DFT results

orthorhombic Sc<sub>6</sub>Ni<sub>2</sub>Pd (Immm), (111) slab, nonmagnetic calculation by DFT (r2SCAN) → γ<sub>surf</sub> 1.4 J/m^2
triclinic Cu<sub>2</sub>ZnGeTeS<sub>3</sub> (P1), (101) slab by r2SCAN+rVV10 → γ<sub>surf</sub> 0.7 J/m^2
orthorhombic ZrAsTe (Immm), (011) slab by r2SCAN+D4 → γ<sub>surf</sub> 0.5 J/m^2
tetragonal CsN<sub>3</sub>, (112) slab by DFT (r2SCAN) → γ<sub>surf</sub> 0.1 J/m^2
rhombohedral Ho<sub>5</sub>S<sub>4</sub> (R-3m), (10-14) slab by DFT (r2SCAN) → γ<sub>surf</sub> 1.0 J/m^2
delta-WC, (10-10) slab by DFT (r2SCAN) → γ<sub>surf</sub> 4.0 J/m^2 [measured: WC (P-6m2): mean surface energy 2.8 J/m²]
tetragonal Mg<sub>2</sub>CoAl<sub>8</sub> (P4/mmm), (102) slab, nonmagnetic calculation by DFT (r2SCAN) → γ<sub>surf</sub> 1.2 J/m^2
monoclinic Ca<sub>3</sub>UO<sub>6</sub> (P2<sub>1</sub>/c), (001) slab by DFT (r2SCAN) → γ<sub>surf</sub> 1.1 J/m^2
Ba3InRu2O9 (P63/mmc), (10-11) surface by DFT (r2SCAN) (remark: may be polar) → γ<sub>surf</sub> 1.0 J/m^2
trigonal BaIn<sub>2</sub>Ge<sub>2</sub> (P-3m1), (10-11) slab by r2SCAN+rVV10 → γ<sub>surf</sub> 0.6 J/m^2
Ag2HgSnTe2Se2 (No. 5), (001) face by r2SCAN+rVV10 → γ<sub>surf</sub> 0.4 J/m^2
tetragonal CaIn<sub>2</sub>Bi (P4/mmm), (112) slab by r2SCAN+rVV10 → γ<sub>surf</sub> 0.6 J/m^2
cubic Zr<sub>3</sub>HgO (Pm-3m), (211) slab by DFT-PBEsol → γ<sub>surf</sub> 1.7 J/m^2
monoclinic In<sub>4</sub>SbS<sub>8</sub> (Cm), (201) slab by DFT-PBEsol (remark: perhaps lowered by a distortion) → γ<sub>surf</sub> 0.2 J/m^2
tetragonal Mg<sub>4</sub>TeSe<sub>2</sub>S (I-42m), (103) slab by DFT (r2SCAN) → γ<sub>surf</sub> 0.6 J/m^2
orthorhombic Ca<sub>2</sub>LaRh (Pnma), (031) slab by DFT (r2SCAN) → γ<sub>surf</sub> 0.6 J/m^2
BeRh2O4 (Pnma), (211) surface by r2SCAN+U (remark: may be polar) → γ<sub>surf</sub> 2.1 J/m^2
cubic Dy<sub>3</sub>Cu<sub>3</sub>Sb<sub>4</sub> (I-43d), (321) slab by DFT (r2SCAN) (remark: may be polar) → γ<sub>surf</sub> 1.1 J/m^2
orthorhombic Ta<sub>3</sub>W (Immm), (001) slab by DFT (r2SCAN) → γ<sub>surf</sub> 2.9 J/m^2
MgInGaO4 (P4122), (111) surface by DFT (r2SCAN) (remark: may be polar) → γ<sub>surf</sub> 1.6 J/m^2
2H-Si, (0001) slab by DFT (r2SCAN) → γ<sub>surf</sub> 1.8 J/m^2 [measured: Si (Fd-3m): surface energy 1.24 J/m² (single crystal, solid-vapour)]
AlB2-type YB<sub>2</sub>, (11-22) slab by DFT (r2SCAN) → γ<sub>surf</sub> 2.0 J/m^2
tetragonal Y<sub>11</sub>Ge<sub>10</sub> (I4/mmm), (101) slab by DFT (r2SCAN) → γ<sub>surf</sub> 1.1 J/m^2
rhombohedral TiVC<sub>2</sub> (R-3m), (10-14) slab by DFT (r2SCAN) → γ<sub>surf</sub> 1.5 J/m^2